- chlorinated (-111)-oriented slab of monoclinic HfO2 with 9.2 × 10¹⁴ chlorine atoms per cm², ligand transfer Cl* + HI → I* + HCl, which hands I to a top Hf atom (originally bonded to 4 O and 3 Cl), 1.31 nm² surface cell: r2SCAN+rVV10 (remark: includes the strain of a crowded layer; the saddle may be that of another motion) I-Hf distance at the transition state (a bond that the reaction forms) 3.03 Å, H-Cl distance at the transition state (a bond that the reaction forms) 1.29 Å, H-I distance at the transition state (a bond that the reaction breaks) 4.24 Å, lower bound on the transition state's imaginary frequency 286 cm-1